r2SCAN+D3(BJ) predicts that Pt1 S2 Sn1 Te2 [P2/m, no. 10] has a V/N of 26 Å³ per atom.

PBEsol+DMFT gives CaRh3InGe [P-6m2] a long-time d-shell moment in the paramagnet (maximum over sites) of 0.056 μ_B, a largest unscreened (instantaneous) d-shell local moment of 1.137 μ_B and a mass enhancement factor of 1.110.